DFT results

1. a single Sn adatom at a close-packed step of Cu(100): transition-state theory on PBEsol with r²SCAN+rVV10's prefactor (remark: the same calculation in r2SCAN+rVV10 missed its lab check on barriers) per-path rate constant for interlayer hopping down the step at 25 °C 0.0016 s⁻¹, per-path rate constant for interlayer hopping down the step at 100 °C 1.8 s⁻¹, per-path rate constant for interlayer hopping down the step at 250 °C 5200 s⁻¹, per-path rate constant for interlayer hopping down the step at 400 °C 440000 s⁻¹
2. alpha-quartz SiO₂, complex formed by a B dopant on a Si site and Cu in an interstitial position, net spin 0 μB at charge 0 and 1 μB at charge -1: hybrid DFT (HSE06) (remark: one charge is never the lowest (negative U); such values missed their lab check) Franck–Condon relaxation energy in charge state 0 after a vertical transition from charge state -1 2.97 eV, S (q = 0, from the q = -1 geometry) 79, effective phonon energy at charge 0, 0/-1 configuration coordinate 34 meV, effective phonon energy at charge -1, 0/-1 configuration coordinate 32 meV, full width at half maximum of the emission band at 0 K for hole capture at charge -1 0.72 eV
3. RuAl(110)/SiO₂(0001) coincidence interface (α-quartz, O-terminated), W on Al site, substituting on the most open Al site, one solute atom per 1.26 nm², matched at 10:6 surface cells, rotated by 0°, SiO2 strained by 1.1% and -1%: DFT (r2SCAN) (remark: not checked against measurements; an idealized interface, with no sites tried inside the SiO2; the partner has distorted; may not be fully relaxed; the host has moments that may be an artifact; the interface was relaxed in a higher electronic state) energy of the segregated solute minus that of the solute on a substitutional site in bulk RuAl 0.90 eV
4. Ta in Im-3m, interstitial He at the 1/2⟨111⟩ edge dislocation, Burgers vector 1/2⟨111⟩, line along ⟨112⟩, glide plane (110), one defect per 8.0 Å of line: r²SCAN on PBEsol geometries (remark: this method missed its lab check) binding energy to the dislocation (positive = attractive) 0.62 eV
5. interstitial hydrogen in amorphous indium–gallium–tin–zinc oxide, In:Ga:Sn:Zn = 2:1:1:2, mean over O sites bonded to 2 In + 2 Zn: DFT (r2SCAN) (remark: a learned potential made the glass; not checked against measurements) ΔE relative to the O-site average, q = +1 -0.12 eV
6. wurtzite GaN in P63mc, Nb on Ga's site, charge 0, spin 1, about C3v symmetry, nucleus: Ga with 4 N at 1.93 to 1.95 Å, 3.24 Å from the atom with the most spin, mean of 6 alike: DD-PBE0 on HSE06 geometries CQ(⁶⁹Ga) -4.24 MHz, Voronoi atomic spin population ρ 0.012 electrons
7. H_i near the a-Al₂O₃/a-SiO₂ interface, 2.6 Å into the amorphous Al2O3 from interface 1, bonded to 1 O at charge +1, bonded to 2 Al at charge -1: TASK (remark: one site in one model; its depth differs with its charge; the same calculation in HSE06 missed its lab check) ε(+1/-1) − E_VBM, a-Al₂O₃ 2.87 eV
8. zinc-blende CdS in F4̄3m, cubic, Ni in an interstitial position: hybrid DFT (HSE06) dNN(Ni–S) at q = +2 2.37 angstrom, dNN(Ni–S) at q = +1 2.27 angstrom